Calculated properties

We ran r²SCAN+D3(BJ) on HfZr$_{2}$S$_{2}$Se$_{4}$ [P3m1, trigonal] (-0.75% isotropic strain within the (0001) plane) and found that its out-of-plane strain normal to (0001) is 0.332 %.
When Rb4TeSe [P4/mmm] is calculated with PBEsol, the formation energy is -1.01 eV per atom.
In the lab, unstrained GaN (β, F-43m) shows a band gap of 3.23 eV (300 K, direct). We ran WC on zinc-blende gallium(III) nitride [F-43m, cubic] ((110) biaxial strain, ε$_{∥}$ = +3%, ε$_{⊥}$ = 0) and found that its computed E$_{gap}$ is 1.16 eV.
When BeMg4Se5 [I-4] is calculated with PBEsol, the incompressibility is 53 GPa.